DFT results

According to DFT-LDA, a (010)-oriented surface of magnesium mercury sulfide MgHg2S3 [Imm2] (thickness t = 6.1 Å) has an electron affinity (EA) of 4.54 eV.
According to HSE, a (100)-cut slab of silver zinc gallium sulfide AgZn2GaS4 (~11 Å slab cut parallel to the {110} planes of the tetragonal parent structure) has an electron affinity (EA) of 4.33 eV.
According to r²SCAN, the (101) surface of Ge2Si [I41/amd] (11.6 Å film, hydrogen-capped) has an electron affinity (EA) of 3.32 eV.
At the HSE12s level, the (100) surface of Cs2MoOCl5 [I4mm] (3.6 Å film) shows an electron affinity (EA) of 3.67 eV.